When solute Nb atoms in cubic ZrC [Fm-3m] (rich limits set by the pure elements or spontaneous vacancies, ignoring other compounds) is calculated with optB86b-vdW on r2SCAN geometries (remark: the same calculation in r2SCAN missed its lab check; this route is in doubt), the equilibrium activation energy for diffusion by the Zr vacancy mechanism, relative to its most stable site (Zr-rich limit) is 12.63 eV and the C-rich equilibrium activation enthalpy of diffusion via V_Zr, with its most stable site as the zero of energy is 11.45 eV.